DFT results

orthorhombic In₂Al₃Sb₅ (#44) was studied in PET-MAD-S 1.6 (machine-learned potential), where its mean atomic volume equals 31.6 A^3/atom. monoclinic Sn₂Pb₂Si₄C₅Ge₃ (#6) was studied in r²SCAN, where its mean atomic volume equals 17.7 A^3/atom.